* BiNiTe (No. 31), copper dopant on a nickel site, 1 in 8: DFT-r2SCAN cell parameter a 4.019 Å, cell parameter along the b axis 5.430 Å, length of lattice vector c 6.488 Å, average of the 6 shortest interatomic distances from the doping site 2.723 Å, relative change in mean atomic volume 1.091 %
* ReSrF6 (No. 148): DFT-PBEsol cell parameter a 6.060 Å, length of lattice vector c 15.06 Å
* MnNi3 (P63/mmc): DFT-r2SCAN cell parameter a 5.046 Å, length of lattice vector c 4.088 Å, mass density 8.511 g/cm³, mean nearest-neighbour distance 2.481 Å, shortest interatomic distance d_min 2.468 Å
* La5P4S (No. 12): DFT-r2SCAN cell parameter a 7.385 Å, cell parameter along the b axis 21.34 Å, length of lattice vector c 4.268 Å
* InSbS (No. 8): HSE06+D3 cell parameter a 12.76 Å, cell parameter along the b axis 4.007 Å, length of lattice vector c 7.350 Å, mass density 5.316 g/cm³, mean nearest-neighbour distance 2.604 Å, conventional unit cell angle β 116.7 °
* ZrIrGa5 (P4/mmm): DFT-r2SCAN cell parameter a 4.228 Å, length of lattice vector c 6.677 Å
* Al4FeLa (No. 51): DFT-r2SCAN cell parameter a 7.677 Å, cell parameter along the b axis 4.065 Å, length of lattice vector c 7.028 Å
* Ru3W (No. 139): DFT-r2SCAN cell parameter a 3.828 Å, length of lattice vector c 7.701 Å, mass density 14.33 g/cm³, mean nearest-neighbour distance 2.707 Å, shortest interatomic distance d_min 2.707 Å